Relaxed structures from a DFT study of Li on Be's site next to a vacancy of Be in BeO (P63mc)

They can include metastable forms and reference structures, such as a clean host or a free molecule. Learned potentials proposed many of the starting structures, and made any amorphous part.

A periodic cell (Be148LiO150, charge -1, net moment 2 μB), relaxed in r2SCAN:
299
Lattice="13.4541 0 0 -6.727 11.6516 0 0 0 13.1118" pbc="T T T"
Be -0.001 1.554 0.001
Be 2.69 1.553 -0.001
Be 5.38 1.553 0.003
Be 8.074 1.554 0.01
Be 10.762 1.554 0.003
Be -1.346 3.884 0.003
Be 1.345 3.883 0
Be 4.036 3.882 0.001
Be 9.419 3.882 0.01
Be -2.692 6.213 0.001
Be 0 6.214 0.001
Be 5.383 6.215 0.001
Be 8.071 6.216 0.003
Be -4.037 8.545 0.001
Be -1.346 8.544 0.001
Be 1.346 8.544 0.001
Be 4.036 8.544 0
Be 6.727 8.545 -0.001
Be -5.383 10.875 0
Be -2.692 10.875 0.001
Be 0 10.876 0.001
Be 2.69 10.875 0.003
Be 5.381 10.876 0.001
O 2.688 1.553 1.65
O -2.689 6.216 1.65
O 2.689 6.215 1.65
O 6.726 8.547 1.65
O -0.001 10.872 1.65
O 5.379 1.549 1.653
O -0.002 1.554 1.651
O 8.072 1.552 1.659
O 10.762 1.554 1.651
O -1.346 3.885 1.652
O 1.343 3.884 1.65
O 4.032 3.885 1.653
O 6.728 3.883 1.656
O 9.419 3.885 1.659
O 0 6.214 1.651
O 5.378 6.217 1.653
O 8.075 6.218 1.653
O -4.036 8.546 1.65
O -1.345 8.544 1.651
O 1.345 8.544 1.651
O 4.034 8.545 1.65
O -5.384 10.876 1.651
O -2.692 10.873 1.65
O 2.69 10.874 1.652
O 5.38 10.876 1.651
Be 1.343 0.778 2.187
Be 4.035 0.776 2.186
Be 6.727 0.776 2.194
Be 9.415 0.779 2.197
Be 12.105 0.779 2.19
Be -0.003 3.108 2.187
Be 2.689 3.107 2.185
Be 5.382 3.105 2.18
Be 8.074 3.106 2.203
Be 10.76 3.108 2.197
Be -1.348 5.437 2.189
Be 1.344 5.438 2.186
Be 4.035 5.438 2.184
Be 6.729 5.437 2.18
Be 9.418 5.437 2.194
Be -2.691 7.767 2.187
Be -0.001 7.768 2.187
Be 2.69 7.768 2.186
Be 5.381 7.769 2.185
Be 8.072 7.769 2.186
Be -4.037 10.098 2.186
Be -1.345 10.098 2.187
Be 1.344 10.1 2.189
Be 4.034 10.1 2.187
Be 6.725 10.099 2.187
O 1.342 0.777 3.836
O 4.028 0.774 3.832
O 6.717 0.771 3.828
O 9.421 0.776 3.834
O 12.108 0.777 3.837
O 0 3.107 3.834
O 2.686 3.105 3.832
O 5.377 3.104 3.828
O 10.766 3.104 3.834
O -1.346 5.439 3.836
O 1.345 5.438 3.835
O 4.034 5.439 3.83
O 6.727 5.442 3.828
O 9.418 5.449 3.828
O -2.691 7.772 3.833
O -0.001 7.768 3.836
O 2.69 7.768 3.835
O 5.381 7.772 3.832
O 8.071 7.776 3.832
O -4.04 10.1 3.833
O -1.349 10.096 3.833
O 1.344 10.097 3.836
O 4.036 10.098 3.834
O 6.725 10.1 3.836
O 8.068 3.11 3.857
Be 5.383 1.545 4.369
Be -0.004 1.555 4.373
Be 2.689 1.552 4.372
Be 8.066 1.557 4.425
Be 10.754 1.559 4.379
Be -1.352 3.883 4.378
Be 1.343 3.883 4.37
Be 4.034 3.883 4.362
Be 6.734 3.879 4.35
Be 9.412 3.888 4.425
Be -2.695 6.215 4.378
Be -0.002 6.214 4.373
Be 2.691 6.214 4.371
Be 5.381 6.216 4.362
Be 8.08 6.217 4.369
Be -4.036 8.546 4.37
Be -1.347 8.545 4.372
Be 1.344 8.546 4.373
Be 4.035 8.547 4.37
Be 6.727 8.546 4.372
Be -5.384 10.876 4.371
Be -2.693 10.873 4.37
Be -0.003 10.878 4.378
Be 2.688 10.881 4.378
Be 5.378 10.878 4.373
O 8.053 1.419 6
O 5.369 1.531 6.006
O -0.001 1.553 6.022
O 2.686 1.551 6.022
O 10.761 1.555 6.023
O -1.324 3.888 6.021
O 1.346 3.885 6.018
O 4.019 3.888 6.003
O 6.568 3.975 5.991
O 9.524 3.967 6
O -2.673 6.243 6.022
O 0.005 6.216 6.021
O 2.69 6.215 6.02
O 5.369 6.227 6.003
O 8.086 6.236 6.006
O -1.344 8.544 6.021
O 1.346 8.539 6.021
O 4.035 8.543 6.018
O 6.727 8.55 6.022
O -4.033 8.553 6.018
O -0.016 10.845 6.022
O -5.384 10.876 6.021
O -2.697 10.867 6.018
O 2.698 10.854 6.021
O 5.381 10.876 6.022
Be 1.341 0.776 6.558
Be 4.033 0.764 6.56
Be 6.738 0.777 6.554
Be 9.393 0.796 6.552
Be 12.098 0.783 6.556
Be 5.332 3.049 6.594
Be -0.003 3.108 6.557
Be 2.679 3.101 6.563
Be 10.734 3.119 6.552
Be -1.348 5.439 6.552
Be 1.345 5.438 6.556
Be 4.038 5.436 6.558
Be 9.423 5.427 6.554
Be 6.753 5.509 6.594
Be -2.687 7.773 6.557
Be 0 7.768 6.555
Be 2.69 7.767 6.556
Be 5.381 7.78 6.563
Be 8.082 7.777 6.56
Be -4.038 10.098 6.557
Be -1.348 10.092 6.557
Be 1.343 10.099 6.552
Be 4.034 10.099 6.557
Be 6.725 10.102 6.558
O 4.013 0.742 8.208
O 9.436 0.745 8.211
O 1.338 0.774 8.208
O 6.718 0.761 8.213
O 12.11 0.775 8.209
O 5.231 3.013 8.16
O 0.002 3.107 8.209
O 2.653 3.103 8.206
O 10.8 3.107 8.211
O -1.341 5.441 8.209
O 1.345 5.439 8.207
O 4.038 5.436 8.202
O 9.427 5.452 8.213
O 6.733 5.614 8.16
O -2.686 7.775 8.211
O 0 7.767 8.208
O 2.689 7.767 8.207
O 5.366 7.802 8.206
O 8.091 7.805 8.208
O -4.039 10.099 8.209
O -1.35 10.09 8.211
O 1.344 10.092 8.209
O 4.037 10.096 8.209
O 6.726 10.106 8.208
O 8.202 3.032 8.347
Be 2.687 1.549 8.738
Be 5.36 1.549 8.736
Be 8.085 1.486 8.728
Be -0.002 1.554 8.74
Be 10.763 1.553 8.737
Be -1.334 3.885 8.739
Be 1.339 3.883 8.743
Be 4.027 3.861 8.732
Li 6.678 3.912 8.683
Be 9.483 3.906 8.728
Be -2.69 6.222 8.739
Be 0.001 6.215 8.74
Be 2.698 6.21 8.739
Be 5.397 6.233 8.732
Be 8.065 6.235 8.736
Be -1.345 8.544 8.743
Be 1.345 8.543 8.74
Be -4.032 8.553 8.744
Be 4.033 8.55 8.743
Be 6.729 8.55 8.738
Be -5.383 10.875 8.741
Be -2.696 10.866 8.744
Be -0.006 10.87 8.739
Be 2.695 10.864 8.739
Be 5.38 10.876 8.74
O 5.377 1.546 10.399
O 8.074 1.543 10.398
O -0.001 1.554 10.394
O 2.688 1.552 10.393
O 10.764 1.553 10.395
O -1.341 3.885 10.396
O 1.344 3.885 10.396
O 4.033 3.882 10.395
O 9.428 3.887 10.398
O -2.687 6.217 10.396
O 0.002 6.215 10.394
O 2.692 6.213 10.392
O 5.382 6.217 10.395
O 8.076 6.221 10.399
O -4.033 8.547 10.398
O -1.343 8.543 10.396
O 1.346 8.542 10.394
O 4.034 8.545 10.396
O 6.727 8.547 10.393
O -5.382 10.875 10.394
O -2.692 10.87 10.398
O -0.001 10.869 10.396
O 2.692 10.869 10.396
O 5.381 10.875 10.394
O 6.734 3.88 10.524
Be 1.346 0.778 10.926
Be 4.038 0.778 10.926
Be 6.72 0.778 10.924
Be 9.42 0.775 10.927
Be 12.108 0.777 10.926
Be 0.001 3.108 10.928
Be 2.696 3.108 10.924
Be 5.399 3.112 10.93
Be 8.059 3.114 10.938
Be 10.766 3.106 10.927
Be -1.345 5.438 10.927
Be 1.348 5.437 10.926
Be 4.044 5.432 10.919
Be 6.731 5.42 10.93
Be 9.413 5.442 10.924
Be -2.69 7.768 10.928
Be 0.001 7.767 10.927
Be 2.692 7.765 10.926
Be 5.383 7.762 10.924
Be 8.072 7.765 10.926
Be -4.036 10.098 10.929
Be -1.346 10.097 10.928
Be 1.345 10.097 10.927
Be 4.036 10.096 10.928
Be 6.726 10.097 10.926
O 1.343 0.777 12.578
O 4.033 0.774 12.58
O 6.727 0.776 12.581
O 9.42 0.773 12.581
O 12.109 0.776 12.579
O 0 3.107 12.58
O 2.687 3.106 12.579
O 5.37 3.099 12.601
O 8.088 3.098 12.602
O 10.767 3.107 12.581
O -1.344 5.438 12.579
O 1.345 5.438 12.578
O 4.036 5.437 12.579
O 9.419 5.437 12.581
O 6.728 5.451 12.601
O -2.691 7.768 12.58
O 0 7.767 12.579
O 2.69 7.767 12.578
O 5.381 7.771 12.579
O 8.073 7.772 12.58
O -4.038 10.099 12.58
O -1.346 10.097 12.58
O 1.345 10.096 12.579
O 4.036 10.098 12.58
O 6.726 10.099 12.578
Be 6.729 3.882 13.104
Be 2.693 6.213 13.11

A periodic cell (Be148LiO150, charge -2, net moment 1 μB), relaxed in r2SCAN:
299
Lattice="13.4541 0 0 -6.727 11.6516 0 0 0 13.1118" pbc="T T T"
Be -0.001 1.553 0.002
Be 2.692 1.554 0
Be 5.381 1.557 0.005
Be 8.074 1.557 0.013
Be 10.762 1.554 0.005
Be -1.347 3.883 0.004
Be 1.347 3.883 0
Be 4.04 3.881 0.003
Be 9.415 3.88 0.013
Be -2.695 6.211 0.003
Be -0.001 6.213 0.002
Be 2.695 6.212 0
Be 5.385 6.212 0.003
Be 8.069 6.212 0.005
Be -4.038 8.543 0.001
Be -1.346 8.545 0.002
Be 1.346 8.545 0.002
Be 4.037 8.543 0
Be 6.727 8.542 0
Be -5.382 10.875 0.001
Be -2.691 10.877 0.001
Be 0 10.879 0.003
Be 2.69 10.876 0.004
Be 5.381 10.875 0.002
O -0.001 1.553 1.65
O 2.688 1.553 1.648
O 10.764 1.553 1.65
O 1.343 3.885 1.649
O -2.689 6.215 1.65
O 2.688 6.216 1.649
O -4.036 8.546 1.649
O 4.034 8.546 1.649
O 6.726 8.547 1.648
O -5.383 10.875 1.65
O -2.692 10.873 1.649
O 0 10.873 1.65
O 5.381 10.875 1.65
O 5.379 1.55 1.652
O 8.072 1.553 1.66
O -1.345 3.885 1.651
O 4.031 3.886 1.651
O 6.728 3.883 1.656
O 9.418 3.884 1.66
O -0.001 6.215 1.651
O 5.377 6.217 1.651
O 8.074 6.218 1.652
O -1.345 8.544 1.65
O 1.344 8.545 1.651
O 2.69 10.874 1.651
Be 1.345 0.778 2.188
Be 4.038 0.779 2.19
Be 6.728 0.781 2.201
Be 9.413 0.782 2.202
Be 12.105 0.779 2.191
Be -0.003 3.108 2.189
Be 2.692 3.108 2.188
Be 5.386 3.109 2.2
Be 8.067 3.11 2.229
Be 10.757 3.108 2.202
Be -1.35 5.436 2.192
Be 1.345 5.438 2.188
Be 4.038 5.436 2.191
Be 6.727 5.432 2.2
Be 9.414 5.434 2.201
Be -2.692 7.766 2.189
Be -0.001 7.768 2.189
Be 2.69 7.768 2.188
Be 5.381 7.766 2.188
Be 8.071 7.764 2.19
Be -4.036 10.098 2.187
Be -1.344 10.1 2.189
Be 1.344 10.102 2.192
Be 4.033 10.099 2.189
Be 6.726 10.097 2.188
O 1.343 0.775 3.834
O 4.027 0.772 3.831
O 6.718 0.771 3.829
O 9.428 0.773 3.831
O 12.113 0.774 3.835
O 0 3.105 3.832
O 2.681 3.104 3.828
O 5.367 3.101 3.828
O 10.771 3.1 3.831
O -1.346 5.438 3.836
O 1.342 5.438 3.834
O 4.03 5.441 3.829
O 9.418 5.448 3.829
O 6.725 5.452 3.828
O -2.691 7.772 3.832
O -0.002 7.768 3.835
O 2.689 7.77 3.834
O 5.379 7.778 3.828
O 8.071 7.778 3.831
O -4.039 10.099 3.833
O -1.349 10.096 3.832
O 1.344 10.098 3.836
O 4.038 10.098 3.832
O 6.727 10.101 3.834
O 8.067 3.11 3.865
Be -0.003 1.554 4.373
Be 2.692 1.555 4.374
Be 5.386 1.558 4.378
Be 8.069 1.569 4.448
Be 10.755 1.558 4.381
Be -1.354 3.88 4.382
Be 1.344 3.882 4.373
Be 4.038 3.881 4.381
Be 9.402 3.879 4.448
Be -2.701 6.21 4.384
Be -0.004 6.213 4.374
Be 2.693 6.213 4.375
Be 5.385 6.213 4.381
Be 8.071 6.207 4.378
Be -4.039 8.543 4.373
Be -1.349 8.546 4.374
Be 1.344 8.549 4.374
Be 4.037 8.547 4.373
Be 6.726 8.542 4.374
Be -5.382 10.875 4.372
Be -2.691 10.877 4.373
Be -0.002 10.886 4.384
Be 2.69 10.884 4.382
Be 5.379 10.876 4.373
Be 6.724 3.886 4.468
O 8.075 1.397 6.004
O 2.684 1.55 6.021
O 5.372 1.534 6.004
O 10.772 1.548 6.022
O 0.002 1.551 6.022
O -1.31 3.886 6.021
O 1.336 3.885 6.018
O 3.976 3.892 6.005
O 6.57 3.975 6.015
O 9.555 3.96 6.004
O -2.672 6.246 6.023
O 0.002 6.219 6.021
O 2.677 6.222 6.019
O 8.084 6.232 6.004
O 5.344 6.261 6.005
O -1.346 8.545 6.021
O 1.342 8.541 6.021
O -4.034 8.553 6.018
O 4.03 8.551 6.018
O 6.727 8.552 6.021
O -0.018 10.842 6.023
O 2.707 10.843 6.021
O -5.382 10.875 6.02
O -2.697 10.869 6.018
O 5.385 10.874 6.022
Be 6.749 0.8 6.546
Be 9.392 0.788 6.545
Be 10.741 3.123 6.545
Be -1.352 5.436 6.549
Be 4.042 5.434 6.545
Be 9.408 5.406 6.546
Be 1.343 10.105 6.549
Be 1.346 0.777 6.556
Be 4.045 0.78 6.555
Be 12.1 0.781 6.554
Be 0.001 3.11 6.555
Be 2.683 3.111 6.557
Be 5.385 3.119 6.561
Be 1.344 5.437 6.553
Be 6.719 5.428 6.561
Be -2.691 7.769 6.554
Be -0.002 7.769 6.553
Be 2.69 7.769 6.553
Be 5.374 7.772 6.557
Be 8.074 7.758 6.555
Be -4.036 10.097 6.555
Be -1.347 10.097 6.554
Be 4.034 10.096 6.555
Be 6.727 10.097 6.556
O 4.012 0.742 8.207
O 9.444 0.737 8.214
O 1.339 0.772 8.208
O 6.721 0.762 8.214
O 12.115 0.773 8.21
O 5.223 3.016 8.157
O 0.004 3.105 8.212
O 2.647 3.103 8.21
O 10.811 3.104 8.214
O -1.341 5.441 8.21
O 1.342 5.439 8.208
O 4.032 5.44 8.202
O 9.427 5.45 8.214
O 6.726 5.62 8.157
O -2.687 7.775 8.212
O -0.001 7.768 8.208
O 2.687 7.77 8.208
O 5.363 7.808 8.21
O 8.091 7.806 8.207
O -4.038 10.099 8.209
O -1.35 10.09 8.212
O 1.344 10.092 8.21
O 4.04 10.096 8.212
O 6.728 10.105 8.208
O 8.224 3.019 8.352
Li 6.695 3.902 8.617
Be 8.091 1.485 8.719
Be 0 1.553 8.738
Be 2.69 1.552 8.733
Be 5.362 1.561 8.721
Be 10.765 1.553 8.732
Be -1.332 3.883 8.737
Be 1.34 3.883 8.741
Be 4.031 3.861 8.72
Be 9.487 3.901 8.719
Be -2.695 6.218 8.734
Be 0 6.214 8.738
Be 2.7 6.209 8.734
Be 5.399 6.23 8.72
Be 8.056 6.227 8.721
Be -1.346 8.545 8.741
Be 1.345 8.544 8.738
Be 4.034 8.55 8.741
Be 6.728 8.546 8.733
Be -4.035 8.551 8.74
Be -5.382 10.875 8.738
Be -2.696 10.87 8.74
Be -0.006 10.876 8.734
Be 2.698 10.863 8.737
Be 5.382 10.875 8.738
O 5.378 1.546 10.397
O 8.076 1.539 10.399
O 0.001 1.553 10.395
O 2.689 1.552 10.393
O 10.767 1.551 10.396
O -1.339 3.886 10.398
O 1.343 3.886 10.398
O 4.032 3.884 10.394
O 9.432 3.887 10.399
O -2.686 6.218 10.396
O 0.001 6.216 10.395
O 2.69 6.215 10.393
O 5.379 6.218 10.394
O 8.077 6.221 10.397
O -4.033 8.547 10.398
O -1.344 8.543 10.397
O 1.345 8.542 10.395
O 4.033 8.545 10.398
O 6.727 8.546 10.393
O -5.381 10.874 10.395
O -2.692 10.87 10.398
O -0.001 10.869 10.396
O 2.692 10.868 10.398
O 5.382 10.874 10.395
O 6.736 3.879 10.507
Be 1.348 0.778 10.924
Be 4.041 0.781 10.922
Be 6.721 0.781 10.92
Be 9.419 0.776 10.927
Be 12.108 0.777 10.926
Be 0.002 3.109 10.928
Be 2.699 3.11 10.922
Be 5.402 3.115 10.917
Be 8.058 3.115 10.929
Be 10.764 3.107 10.927
Be -1.346 5.438 10.926
Be 1.348 5.438 10.925
Be 4.046 5.432 10.916
Be 6.73 5.415 10.917
Be 9.411 5.44 10.92
Be -2.691 7.767 10.926
Be 0.001 7.767 10.926
Be 2.692 7.765 10.925
Be 5.383 7.759 10.922
Be 8.072 7.761 10.922
Be -4.035 10.097 10.927
Be -1.345 10.099 10.926
Be 1.344 10.098 10.926
Be 4.036 10.095 10.928
Be 6.727 10.095 10.924
O 1.344 0.776 12.578
O 4.033 0.774 12.579
O 6.728 0.776 12.581
O 9.421 0.773 12.581
O 12.11 0.776 12.579
O 0 3.106 12.58
O 2.687 3.106 12.579
O 5.372 3.101 12.596
O 8.087 3.099 12.599
O 10.767 3.106 12.581
O -1.344 5.438 12.579
O 1.345 5.438 12.578
O 4.036 5.438 12.578
O 6.728 5.449 12.596
O 9.419 5.437 12.581
O -2.69 7.768 12.58
O 0 7.768 12.579
O 2.69 7.768 12.578
O 5.381 7.771 12.579
O 8.073 7.771 12.579
O -4.037 10.098 12.58
O -1.346 10.097 12.58
O 1.345 10.097 12.579
O 4.037 10.098 12.58
O 6.727 10.099 12.578
Be 6.729 3.882 13.109
